Computed values

Within PET-OMAD-S (machine-learned potential), NaLi2V3O6 (space group Cm) (on the lattice of NaLi2Nb3O6) is found to have a lowest ω_opt(Γ) (< 0 if imaginary) of 158.3 1/cm.